PET-OMat-S (machine-learned potential) gives a neutral S_Te center in Cd4S2SeTe (Amm2) (vs. pure elements, 32 atoms/cell) a defect formation energy of -0.5 eV.
SevenNet-0+D3(BJ) (machine-learned potential) gives a neutral H_i center in hafnium zirconate (I4_1/a) (vs. pure elements, 24 atoms/cell) a defect formation energy of 1.7 eV.